InGaSb₂ (indium gallium antimonide) in Cm, no. 8
functional: PET-OMAD-S (machine-learned potential)
bulk modulus: 44 GPa